With RPBE//rev-vdW-DF2, we obtain for the reaction SiF3CH3* → SiF2CH3* + F* on Si-terminated ZrSi2(021) (axes c < a < b) (remark: not checked against measurements) a ΔE_rxn (species adsorbed separately) of -0.27 eV. With RPBE//rev-vdW-DF2, we obtain for the reaction Hf(CH3O)(MeCp)2* → Hf(CH3O)(MeCp)* + (MeCp)* on Si-terminated HfSi(210) (axes b < c < a) (remark: this method puts whole depositions too far uphill) a ΔE_rxn (species adsorbed separately) of -0.44 eV. Calculations on the ligand transfer F* + HCl → Cl* + HF, which hands Cl to a top Y atom (originally bonded to 3 O and 3 F) on fluorinated bixbyite Y2O3(111) with 3.1 F/nm² (1.94 nm² cell) with r2SCAN+rVV10 (remark: not checked against measurements; the ligand ends on another atom) yield an energy of reaction between the separated reactants and the separated products of -0.40 eV. Calculations on C2H6_ad → 2 CH3_ad on Al/Ru-terminated RuAl(110) with RPBE//rev-vdW-DF2 (remark: not checked against measurements) yield a ΔE_rxn (species adsorbed separately) of 0.56 eV. With r2SCAN+rVV10, we obtain for the etch step (*O)2TiF2 + HF(g) + H2O(g) → (*O)TiF3 + *OH + H2O(g) (HF breaking the Ti-O back bond, with H2O as the proton's relay; once the site has reacted with 1 HF; Ti in place of the reacting Si atom; the site also has a dative bond to *OH) on (101)-oriented α-cristobalite SiO2 with 4.9 single surface silanol groups per square nanometer (1.63 nm² cell) (remark: not checked against measurements; the path runs on past a lower adduct) a net energy change from isolated reactants to isolated products of -0.49 eV, a reaction energy from separated reactants to adsorbed products of -0.98 eV and an energy required to desorb the volatile reaction product of 0.49 eV. Calculations on the reaction Rh(EtCp)(chd)* → Rh(cyclo[CH2CHCHCHCHCH])(EtCp)* + H* on Rh(100) (chd: 1,3-cyclohexadiene) with rev-vdW-DF2 (remark: this method puts whole depositions too far uphill; an adsorbate's ring lies on the surface, and has nearly left its metal) yield a ΔE_rxn (species adsorbed separately) of -3.47 eV. With rev-vdW-DF2, we obtain for the reaction Ir(MeCp)(cod)* → Ir(cod)* + (MeCp)* on Ir(100) (cod: 1,5-cyclooctadiene) (remark: this method puts whole depositions too far uphill) a ΔE_rxn (species adsorbed separately) of -4.06 eV. Calculations on the decomposition of adsorbed Mo(NH3)P(PF3) to adsorbed MoP(PF3) and NH3 over the Mo/N-terminated (001) surface of β-Mo2N with rev-vdW-DF2 (remark: this method puts whole depositions too far uphill; the program warned about an electronic state) yield a ΔE_rxn (species adsorbed separately) of 0.01 eV. With PBE0-D3(BJ) on r2SCAN+rVV10 geometries, we obtain for the reaction Si-Si + CH3OH → Si-OCH3 + H-Si of one molecule with one Si-Si bond in amorphous Si40C44H60 (SiC:H, [H] = 42 at.%) (at one 2.38 Å bond picked as typical, with the attacked Si bonded to 3 C and 1 Si, and the leaving Si to 3 C and 1 Si at angles of 97°, 109° and 115° to the bond) (remark: the same calculation in r2SCAN+rVV10 missed its lab check on reaction energies; the glass is a bond-switching model; other bonds change too) a net reaction energy E_rxn (reference: molecule in vacuum and empty glass matrix, negative values favorable) of 0.90 eV. Calculations on the ligand transfer F* + BCl3 → Cl* + BFCl2, which hands Cl to a top Zr atom (originally bonded to 5 F and 3 O; already with 1 Cl in place of as many F) on fluorinated monoclinic ZrO2(-111), with 18.0 F per nm² (1.33 nm² cell) with r2SCAN+rVV10 (remark: not checked against measurements; a surface atom is also pulled from its site; the product has a lower form; the starting surface has a lower form; the surface is metastable, as it has a lower form) yield an energy of reaction between the separated reactants and the separated products of 0.42 eV and a reaction energy of the product desorption step of 0.52 eV. Calculations on the reaction P(SiH3)3(g) → P(SiH3)2* + SiH3* (dissociative adsorption; P(SiH3)2 goes to the Si adatom and SiH3 to the Si rest atom) at an adatom and the nearest rest atom (bare Si and bare Si) on clean Si(111)-(2×2) with adatoms (1.54 nm² cell) with HSE06-D3(BJ)//r2SCAN+rVV10 (remark: not checked against measurements) yield an energy of reaction, from isolated reactants to product of -2.84 eV. With r2SCAN+rVV10//rev-vdW-DF2, we obtain for C2H6* → C2H5* + H* on the Al-terminated NiAl(100) surface (remark: not checked against measurements) a ΔE_rxn (species adsorbed separately) of -0.70 eV.